CpRh(C2H4)2/purge/O$_2$/purge sequence for thermal Rh ALD on Rh(111), doses: 10 Pa for 2 s then 100 Pa for 10 s, with 5 s purges
functional: a mean-field microkinetic model on optB88-vdW//rev-vdW-DF2 (worse than guessing on published processes)
remark: this model missed its lab check; the model has no sink for the precursor's carbon, so any that stays limits growth; no sign that the precursor is stable
highest temperature of the ALD window (scanned from 50 to 400 °C): 400 °C